{"formula": "hafnium zirconate (HfZrO4)", "sg": "Pc, monoclinic", "case": "vacancy–lanthanum complex (V_O–La_Hf), polar orthorhombic phase, Hf and Zr in alternate (001) planes, charge -2, spin 1/2, on the O site with 2 Hf and 1 Zr at a mean 2.11 Å, about C1 symmetry, nucleus: Zr with 6 O at 2.05 to 2.38 Å, 5.06 Å from the atom with the most spin", "xc": "PBEsol on HSE06 geometries", "N↑ − N↓ in the atom's Voronoi cell [electrons]": 0.034}
{"formula": "α-aluminium oxide", "case": "germanium–gallium complex (Ge_Al–Ga_Al), in the q = -1 charge state", "xc": "r²SCAN", "remark": "such values missed their lab check, which had only other elements", "initial-state contribution to the Al 2p XPS binding-energy shift from the pristine crystal, averaged over 2 atoms 2.9 Å from the defect centre [eV]": -0.48, "initial-state contribution to the Al 2p XPS binding-energy shift from the pristine crystal, averaged over 3 atoms 3.0 Å from the defect centre [eV]": -0.47}
{"formula": "gaseous InMe2(O2CH)", "case": "name: (formato)dimethylindium", "xc": "binary-encounter-Bethe (BEB) theory on G0W0 levels//ωB97X-D3(BJ)", "remark": "this method missed its lab check", "peak total electron-impact ionisation cross-section [Å²]": 15.9}
{"formula": "amorphous In-Zn-O with In:Zn = 1:3", "case": "O atom (of a hydroxyl; neighbours Zn at 2.02 Å (which has 4 O), Zn at 2.06 Å (4 O), In at 2.20 Å (5 O); H at 0.990 Å; 0.99 Å from the defect) at interstitial H (charge +1; as a hydroxyl; nearest metals Zn at 2.4 Å, Zn at 2.4 Å, Zn at 2.6 Å, Zn at 2.6 Å and In at 2.6 Å), broadened by 1 eV, energy scale aligned to the experimental peak of ZnO", "xc": "LAK with a full core hole on r²SCAN geometries", "remark": "such values missed their lab check; a learned potential made the glass", "O K-edge absorption threshold (taken at a cross-section of 0.25 Mb) [eV]": 533.61, "centre of gravity of the oxygen K-edge X-ray absorption spectrum over 528–548 eV [eV]": 539.46, "photon energy at the only peak of the oxygen K-edge X-ray absorption spectrum [eV]": 538.5}
{"formula": "amorphous Ga-Zn-O with Ga:Zn = 1:1", "case": "O atom (bonded to 3 Ga and 1 Zn; 3.48 Å from the defect) at interstitial H (charge -1; as a hydroxyl; nearest metals Ga at 2.5 Å, Ga at 2.6 Å, Zn at 2.6 Å, Zn at 2.9 Å and Zn at 3.4 Å)", "xc": "LAK on r²SCAN geometries", "remark": "such values missed their lab check; a learned potential made the glass; metals trap two of the electrons; includes a lasting rearrangement of the glass; the sign means little, as η is near 1", "¹⁷O quadrupole coupling constant (C_Q) [MHz]": -3.34}
{"formula": "amorphous In-Zn-O with In:Zn = 1:2", "case": "In atom (with a share of the trapped electrons; neighbours O at 2.16, 2.20, 2.21 and 2.39 Å; nearest metal Zn at 2.83 Å; 1.82 Å from the defect) at an O vacancy with one H 2.4 Å away (charge -1; as H on metal; the missing O was bonded to 2 In and 2 Zn; the metals nearest to the vacant site are In at 1.8 Å, Zn at 2.2 Å, In at 2.4 Å, Zn at 2.4 Å and Zn at 3.5 Å)", "xc": "LAK ΔSCF on r²SCAN geometries", "remark": "not checked against measurements; a learned potential made the glass; it may ionize in a larger cell; metals trap two of the electrons, and in HSE06 such forms are almost never as stable as charge +1; without the cell's charged background, about 0.2 eV higher per unit of positive charge", "In 3d chemical shift in binding energy, referenced to the average of all In sites in the defect-free film [eV]": -0.80}
{"formula": "clean Si(100)-p(2×2) (buckled dimers) + 6.8 HBr/nm²", "case": "recoil ejection of SiBr3(SiH) from the surface, single trajectory, recoil energy 7.341 eV, whole SiBr3(SiH) group kicked along the outward surface normal, 2 Si–Si bonds to the surface, group's Si atom 3.10 Å below the topmost atom, 1.18 nm² cell, 0 K", "xc": "r²SCAN molecular dynamics", "change in SiBr3(SiH) height from 0 to 24.99 fs [angstrom]": 0.530, "change in SiBr3(SiH) height from 0 to 49.19 fs [angstrom]": 1.01, "change in SiBr3(SiH) height from 0 to 79.99 fs [angstrom]": 1.53, "change in SiBr3(SiH) height from 0 to 115.19 fs [angstrom]": 2.01, "change in SiBr3(SiH) height from 0 to 172.39 fs [angstrom]": 2.51, "change in SiBr3(SiH) height from 0 to 293.39 fs [angstrom]": 3.01}
{"formula": "Ag atom inserted into amorphous Ru50Ti50", "case": "initially placed in the largest voids and relaxed, averaged over sites", "xc": "PBEsol on r²SCAN geometries", "remark": "not checked against measurements; a learned potential made the glass; a lower path may be missing; the glass settled further at some sites; other atoms move most in some hops", "solution energy at the easiest hop's saddle against bulk Ag [eV]": 2.32}
{"formula": "V_Ge near the Al2O3/Ge(001) interface", "case": "site coordinated to 4 Ge in the Ge layer, 7.6 Å below its upper (001) interface with Al2O3 (interface 1)", "xc": "HSE06", "remark": "one site in one model; a nearby site is lower; a lower state of another sort isn't counted; not converged with the cell's size; this method missed its lab check", "effective correlation energy U_eff at charge state -2 [eV]": 0.51}
{"formula": "amorphous In-Ga-O with In:Ga = 1:2", "case": "Ga atom (bonded to 5 O; 2.69 Å from the defect) at an O vacancy (charge +2; the missing O was bonded to 2 Ga; nearest metals Ga at 2.2 Å, Ga at 2.7 Å, Ga at 2.9 Å, In at 3.4 Å and In at 3.5 Å)", "xc": "HSE06 on r²SCAN geometries", "remark": "such values missed their lab check; a learned potential made the glass", "C_Q(⁷¹Ga) [MHz]": 20.2}
{"formula": "gas-phase dissociative electron attachment e⁻ + MnCp(CO)(PF3) → MnCp(CO)⁻ + PF3", "xc": "ωB97M-V//ωB97X-D3(BJ)", "remark": "not checked against measurements; a ground state's spin is unsure; spin-contaminated", "thermochemical threshold E_th(0 K) [eV]": 0.35}
{"formula": "c-boron nitride", "case": "vanadium-on-boron substitution", "xc": "DD-RSH-CAM", "shortest V–N bond length, q = -1 [angstrom]": 1.85, "off-center displacement of V (charge state -1) [angstrom]": 0.07}
{"formula": "amorphous In-Ga-Zn-O (In:Ga:Zn = 10:1:1)", "case": "O atom (neighbours Ga at 1.87 Å (which has 4 O), Zn at 1.89 Å (4 O), In at 2.24 Å (5 O), In at 2.55 Å (5 O)), no defects, quench #7, broadening = 1 eV, energy calibrated to expt. ZnO peak", "xc": "r²SCAN with half a core hole", "remark": "not checked against measurements; a learned potential made the glass", "oxygen K-edge photoabsorption cross section at peak 1 of 3 [Mb]": 1.28, "absolute height of the 2nd of 3 peaks in the oxygen K-edge absorption spectrum [Mb]": 1.01, "maximum cross-section of the 3rd of 3 peaks in the O K-edge absorption spectrum [Mb]": 0.55}
{"formula": "amorphous SiO2 with a surface OH density of 4.1 nm⁻²", "case": "band of the N-C stretch of CH3 bonded to N (mixed with the N-C stretch of CH2 bonded to C and N; one mode per cell) at the reacting site before the step O-H* + (O)2Hf(NEtMe)2* → (O)3Hf(NEtMe)* + HNEtMe (earlier: Hf(NEtMe)4 binds at O-H and loses NEtMe as HNEtMe, then the grafted group loses NEtMe as HNEtMe to another O-H), slab model with a cell area of 1.5 nm²", "xc": "r²SCAN+rVV10", "remark": "not checked against measurements; one small patch, and a learned potential made the glass", "infrared intensity I_⊥ (per cell, field perpendicular to the surface plane) [km/mol]": 8.0}
{"formula": "substitutional platinum on an tantalum site in a-TaC", "case": "averaged over sites", "xc": "r²SCAN", "remark": "a learned potential made the glass", "Pt Bader charge [e]": -0.38, "V_B(Pt) [Å3]": 19.0, "μ(Pt) [μB]": 0, "nearest-neighbor distance of Pt [angstrom]": 2.10}
{"formula": "ScF3(100) at its sixfold site", "case": "ligand transfer F* + TiCl4 → Cl* + TiFCl3, which hands Cl to a top Sc atom (originally bonded to 6 F), 1.62 nm² cell", "xc": "r²SCAN+rVV10", "remark": "not checked against measurements", "energy of the most strongly bound state found relative to the separated reactants [eV]": -1.99, "reaction energy from the most strongly bound state found to the separated products [eV]": 1.82}
{"formula": "RuAl(110) with 1.0 Br per nm² on the terrace", "case": "etch step *Ru + *Br → RuBr(g) (the Ru is an adatom, and takes Br from the terrace), in-plane supercell area: 1.00 nm2", "xc": "r²SCAN+rVV10", "remark": "not checked against measurements; its electronic state is in doubt; r2SCAN+rVV10's magnetism here may be an artefact", "reaction energy excluding product desorption [eV]": -0.04}
{"formula": "GaAl3P4", "sg": "P-43m, cubic", "case": "silicon-on-aluminum substitution (Si_Al), ordered alloy", "xc": "HSE06", "remark": "this method missed its lab check", "highest thermodynamically stable charge state [e]": 1, "lowest value of q among the stable charge states [e]": 0.00}
{"formula": "clean Ni(111)", "case": "reaction SiH2Cl2 → SiH2Cl* + Cl* (dissociative adsorption), 0.83 nm² simulation cell", "xc": "rev-vdW-DF2//r²SCAN+rVV10", "remark": "not checked against measurements", "energy of reaction, from isolated reactants to product [eV]": -2.06}
{"formula": "WC-type tantalum mononitride", "case": "migration of the Au_Ta–V_Ta pair, path: the lowest for long-range travel within one plane", "xc": "PBEsol", "remark": "a rival form or path lies close; not checked against measurements", "ΔP_min, lowest principal value of the transition-state elastic dipole tensor less the orientational average of the ground-state one (P > 0 for expansion) [eV]": -4.9, "intermediate principal value of the saddle-point elastic dipole tensor relative to the orientation-averaged ground state (positive = expansive) [eV]": -3.2, "highest principal value of the activation elastic dipole tensor (saddle point minus orientation-averaged ground state, positive for expansion) [eV]": 14.1}
{"formula": "amorphous In-Ga-O with In:Ga = 2:1", "case": "O atom (bonded to 3 In and 1 Ga; 3.28 Å from the defect) at an O vacancy with one H 2.6 Å away (charge -1; as H on metal; the missing O was bonded to 2 In and 1 Ga; the metals nearest to the vacant site are In at 1.4 Å, In at 1.9 Å, Ga at 2.2 Å, In at 3.4 Å and In at 3.4 Å)", "xc": "LAK on r²SCAN geometries", "remark": "such values missed their lab check; a learned potential made the glass; metals trap two of the electrons, and in HSE06 such forms are almost never as stable as charge +1", "¹⁷O quadrupole coupling constant (C_Q) [MHz]": 2.39}
{"formula": "clean Mo(110)", "case": "surface Mo atom (bonded to 10 Mo, and to Ru of the adsorbate; 0.1 Å above the adsorbate-free surface's top heavy atom; one of 3 alike) beside intact adsorbed Ru(EtCp)2, coverage = 0.89/nm2", "xc": "RPBE ΔSCF on r²SCAN+rVV10 geometries", "remark": "its lab check passed, but had no case like this; partly dissociated, with a bond stretched by over 18%", "Mo 3d5/2 BE (vs. E_F, one-point calibration to experiment) [eV]": 227.72, "binding energy offset of the molybdenum 3d5/2 photoemission peak from the substrate's own peak [eV]": -0.17}
{"formula": "HI* to H* + I* step over Si-terminated NbSi2(10-12) pre-covered by F at 7.8 per nm²", "case": "periodic surface cell of 1.53 square nanometres", "xc": "optB88-vdW//rev-vdW-DF2", "remark": "the same calculation in rev-vdW-DF2 missed its lab check on clean surfaces' barriers; the layer has a lower arrangement that the search missed; the barrier may be too high, as the path starts above the reactants' lowest state; the surface itself rearranges; counts from the reactant's rearranged layer; the top may be too high, as its layer is in a higher form than the reactant's; any barrier to entering the layer is left out", "TS energy vs. gas-phase reactant [eV]": 0.27}
{"formula": "MoO2Cl2 on a fluorinated bixbyite In2O3(111) slab with 10.1 surface F per nm²", "case": "coverage 0.56 per nm², reacted: MoO2FCl2 (with F from the surface, on F and In)", "xc": "HSE06-D3//r²SCAN+rVV10", "remark": "not checked against measurements; one of several forms of this termination; other products may be lower", "reactive adsorption energy from the gas (negative if exothermic) [eV]": -1.78}
{"formula": "TiN(111)/o-Hf0.5Zr0.5O2/TiN(111) heterostructure with extra O at an areal density of 5.6 nm⁻²", "case": "Ti atom (bonded to 5 N at 2.04 to 2.14 Å; 2.2 Å from the defect's centre; 2.3 Å into the electrode from the electrode's outer plane that the polarization points towards) at an N vacancy (3.5 Å into the electrode from the electrode's outer plane that the polarization points towards) in a stack", "xc": "r²SCAN ΔSCF", "remark": "atoms' shifts narrowly missed their lab check; one small model of the interface; the oxide has a head-to-head domain wall", "XPS binding-energy shift of Ti 2p from the same atom's defect-free value [eV]": -0.26}
{"formula": "aluminium nitride (AlN)", "case": "hydrogen–titanium complex (H_i–Ti_Al), Q = -1, S = 1/2, point group ~Cs", "xc": "DD-PBE0 on HSE06 geometries", "spin population summed over all Al atoms [electrons]": 0.04, "spin population summed over all H atoms [electrons]": 0.04, "spin population summed over all N atoms [electrons]": 0.08, "spin population summed over all Ti atoms [electrons]": 0.84}
{"formula": "interstitial O in amorphous In-Ga-Zn oxide (In:Ga:Zn = 1:1:2)", "case": "at a site where it rests at charge 0 as a peroxide ion, with O bonded to Ga at 1.93 Å, Zn at 2.04 Å, and O bonded to Ga at 1.89 Å, Zn at 1.97 Å, Fermi level at the conduction band minimum, against ½O2", "xc": "HSE06 (relaxed in HSE06)", "remark": "a learned potential made the glass; not checked against measurements, and a related check on crystals missed; one site in one model", "formation energy in charge state -1 [eV]": -0.17, "formation energy in charge state -2 [eV]": -1.76}
{"formula": "gallium(III) nitride (GaN)", "case": "manganese–beryllium complex (Mn_Ga–Be_Ga), charge +1, spin 1, about Cs symmetry, nucleus: Be with 3 N at 1.73 Å, part of the defect, 3.43 Å from the atom with the most spin", "xc": "HSE06", "⁹Be hyperfine tensor principal value of least absolute size [MHz]": 0.03, "⁹Be hyperfine tensor principal value intermediate in absolute size [MHz]": 0.04, "principal ⁹Be hyperfine coupling largest in magnitude [MHz]": -0.85}
{"formula": "amorphous Ga-Zn oxide (Ga:Zn = 5:1)", "case": "Ga atom (bonded to 5 O; to 4 O without the defect; 2.52 Å from the defect) at interstitial H (charge -1; as a hydroxyl; nearest metals Ga at 2.5 Å, Ga at 2.5 Å, Ga at 2.5 Å, Zn at 2.6 Å and Ga at 3.2 Å)", "xc": "HSE06 on r²SCAN geometries", "remark": "such values missed their lab check; a learned potential made the glass; metals trap two of the electrons", "C_Q(⁷¹Ga) [MHz]": 19.5}
{"formula": "monoclinic (P21/c) HfO2 with C on 3.12% of the anion sites and compensating vacancies on 3.12% of the O sites", "case": "stress-free, Hf32C2O60 cell", "xc": "PBEsol", "remark": "not checked against measurements", "mean optical dielectric constant": 5.17}
{"formula": "*PH3 → *PH2 + *H on NiAl(100) (Al-terminated)", "xc": "harmonic transition-state theory on optB88-vdW//rev-vdW-DF2", "remark": "the same calculation in rev-vdW-DF2 missed its lab check on barriers", "200 °C forward rate constant, log10(k/s⁻¹)": 9.3, "300 °C forward rate constant, log10(k/s⁻¹)": 9.8, "400 °C forward rate constant, log10(k/s⁻¹)": 10.2, "log10 of the backward rate constant in site⁻¹ s⁻¹ at 300 °C and unit coverages": -0.8, "log10 γ at 300 °C, γ = reaction probability per gas-surface collision": 0.0}
{"formula": "F_ad on the (10-11) face of Ru", "case": "1.5 F/nm², most stable site", "xc": "RPBE on rescaled rev-vdW-DF2 geometries", "remark": "the same calculation in rev-vdW-DF2 missed its lab check on pure metals", "E_ads(F) with μ_F = E(HF, g) − ½ E(H2, g), negative if exothermic [eV]": -0.29}